Computed values

1. Sc2W2BC2 in P1, +0.8% biaxial strain in the (001) plane: r²SCAN lattice constant a 5.803 Å, lattice constant b 6.431 Å, lattice constant c 6.386 Å, density 8.632 g/cm³, mean distance to the nearest neighbour 2.153 Å, shortest distance from C to its first shell of neighbours 2.042 Å